Calculated properties

According to DD-PBE0, an O vacancy decorated with two H atoms in amorphous InGaZnO4 quenched at 3 K/ps (remark: a learned potential made the glass; not checked against measurements) has a standard deviation among sites of the thermodynamic charge transition level (+2/0) of 0.20 eV and a standard deviation over sites of the transition level ε(+2/0), including any exothermic hop at each charge of 0.24 eV.